DFT results

compound; space group; theory; remark; energy of formation [eV per atom]
W2Mo3S4Se6; Cm; r2SCAN+D3(BJ)-ATM; doubtful: it includes the strain energy of another functional's geometry; -0.84
Sr7Ca3; C2/m; r2SCAN-L; -; 0.01